Simulation summary

Compound & Space group & Theory & Result \\
\hline
Ca2 Ga2 O5 & #46 & r²SCAN + spin-orbit coupling & valence-band spin splitting 0.00 meV; spin splitting Δ$_{CB}$ 0.00 meV \\
Ag2TeSe2S & Cc & r²SCAN + spin-orbit coupling & valence-band spin splitting 0.00 meV; valence-band spin-splitting strength α$_{v}$ 0.21 eV Å; spin splitting Δ$_{CB}$ 36 meV; conduction band spin splitting parameter α$_{c}$ 0.52 eV Å \\
Ca9CdO10 & C2/m & r²SCAN + spin-orbit coupling & valence-band spin splitting 0.00 meV; valence-band spin-splitting strength α$_{v}$ 0.00 eV Å; spin splitting Δ$_{CB}$ 0.00 meV; conduction band spin splitting parameter α$_{c}$ 0.00 eV Å \\
Rb2Cd2PdCl8 & C2/m & r²SCAN + spin-orbit coupling & valence-band spin splitting 0.00 meV; valence-band spin-splitting strength α$_{v}$ 0.00 eV Å; spin splitting Δ$_{CB}$ 0.00 meV; conduction band spin splitting parameter α$_{c}$ 0.00 eV Å \\
lead squarate & #141 & r²SCAN + spin-orbit coupling & valence-band spin splitting 0.00 meV; valence-band spin-splitting strength α$_{v}$ 0.00 eV Å; spin splitting Δ$_{CB}$ 0.00 meV; conduction band spin splitting parameter α$_{c}$ 0.00 eV Å \\
CuAl5Te8 & F-43m & r²SCAN + spin-orbit coupling & valence-band spin splitting 1 meV; spin splitting Δ$_{CB}$ 0.00 meV \\
Ge3O4 & P42/mbc & r²SCAN + spin-orbit coupling & valence-band spin splitting 0.00 meV; valence-band spin-splitting strength α$_{v}$ 0.00 eV Å; spin splitting Δ$_{CB}$ 0.00 meV; conduction band spin splitting parameter α$_{c}$ 0.00 eV Å \\
C$_{14}$H$_{11}$N$_{5}$ & #2 & r²SCAN + spin-orbit coupling & valence-band spin splitting 0.00 meV; valence-band spin-splitting strength α$_{v}$ 0.00 eV Å; spin splitting Δ$_{CB}$ 0.00 meV; conduction band spin splitting parameter α$_{c}$ 0.00 eV Å \\
Rb2OsO2Br4 & I4/mmm & r²SCAN + spin-orbit coupling & valence-band spin splitting 0.00 meV; valence-band spin-splitting strength α$_{v}$ 0.00 eV Å; spin splitting Δ$_{CB}$ 0.00 meV; conduction band spin splitting parameter α$_{c}$ 0.00 eV Å \\
Cd1 Cs4 Ge2 O7 & #2 & r²SCAN + spin-orbit coupling & valence-band spin splitting 0.00 meV; valence-band spin-splitting strength α$_{v}$ 0.00 eV Å; spin splitting Δ$_{CB}$ 0.00 meV; conduction band spin splitting parameter α$_{c}$ 0.00 eV Å \\
Be4 P6 S18 & #12 & r²SCAN + spin-orbit coupling & valence-band spin splitting 0.00 meV; valence-band spin-splitting strength α$_{v}$ 0.00 eV Å; spin splitting Δ$_{CB}$ 0.00 meV; conduction band spin splitting parameter α$_{c}$ 0.00 eV Å \\
C22H14Cl2F4N6O2Zn & C2 & r²SCAN + spin-orbit coupling & valence-band spin splitting 1 meV; spin splitting Δ$_{CB}$ 0.00 meV \\